DFT results

tetragonal GeMoO₄ (space group I4₁md, no. 109) / r2SCAN / volume 10.4 Å³ per atom